{"compound": "aqueous cleavage of the B-O bond of [B(OH)F2-OSiH3]⁻ (a cluster model of borosilicate glass) by water (helped by H3PO4)", "system": "3 extra explicit H2O, [etchant] = 1 M, dissociative mechanism", "method": "B3LYP-D4/C-PCM", "remark": "this method missed its lab check", "Gibbs energy rise at 25 °C (between the two points that set ωB97M-V's barrier) [kJ/mol]": 60.4}
{"compound": "the reaction CH2CHC* → CHCHC* + H* on Ni/Si-terminated NiSi(111)", "method": "harmonic transition-state theory on RPBE//rev-vdW-DF2", "log10 of the forward rate constant in s⁻¹ (200 °C)": 2.2, "log10 of the forward rate constant in s⁻¹ (300 °C)": 4.1, "log10 of the forward rate constant in s⁻¹ (400 °C)": 5.5, "log10 of the backward rate constant in s⁻¹ (300 °C, per site at unit coverages)": 1.2}